Calculated properties

r2SCAN+rVV10 on rescaled r2SCAN geometries gives Cl trapped at a vacancy of Pt in PtAl2 [Fm-3m] (Cl next to 8 Al, including the vacancy's formation, Cl taken from HCl with release of H2, removed Pt referred to the pure element) (remark: not checked against measurements) a solution energy (without zero-point energy) of 2.92 eV and a solution energy (with zero-point energy from r2SCAN) of 2.88 eV. ωB97M-V//ωB97X-D3(BJ) predicts that dissociative electron ionisation of an isolated AsCl molecule (products: As, Cl⁺, 2 e⁻) (remark: not checked against measurements) has a thermochemical threshold energy at 0 K of 16.16 eV.